compound & system & method & remark & peak cross-section of the O K-edge absorption (1st of 4 peaks) [Mb] & peak cross-section of the O K-edge absorption (2nd of 4 peaks) [Mb] & peak cross-section of the O K-edge absorption (3rd of 4 peaks) [Mb] & peak cross-section of the O K-edge absorption (4th of 4 peaks) [Mb] \\
\hline
low-density amorphous InGaZnO4 (5.53 g/cm³) & O atom (neighbours Zn at 1.91 Å (which has 4 O), Zn at 2.04 Å (4 O), In at 2.18 Å (6 O), In at 2.25 Å (5 O)), quenched, defect-free, sample ID 1, 1 eV broadening applied, energy calibrant: measured ZnO peak & r²SCAN with half a core hole & not checked against measurements; a learned potential made the glass & 0.77 & 1.02 & 0.86 & 0.42 \\